First-principles data

[DFT (LDA)] ordered Hf0.5Zr0.25Ti0.25Se2 (P-3m1): theoretical E_gap = 0.00 eV
[PBE+D3(BJ)] CuBr2 (C2/m), under biaxial strain of +1.6% in the (001) plane, other dimensions fixed: theoretical E_gap = 0.00 eV
[GW (G0W0@PBE)] rutile TiO2, uniaxial strain ∥ [001]: +2.4%: theoretical E_gap = 2.91 eV [observed: unstrained TiO2 (rutile, P42/mnm): band gap = 3.0 eV (direct)]
[DFT-PBE] LaLuAl2O6 (P4/mmm): theoretical E_gap = 3.24 eV
[rev-vdW-DF2] Ge2SbGaTe5 (P3m1), under biaxial strain of +1.5% in the (0001) plane: theoretical E_gap = 0.00 eV
[LAK] Ni2SeO (P4/mmm): theoretical E_gap = 0.00 eV
[HSE06@PBE] ordered ZnGe0.25Si0.75N2 (P-4): theoretical E_gap = 4.65 eV
[HSEsol] In5P2AsBi2 (Cm): theoretical E_gap = 0.00 eV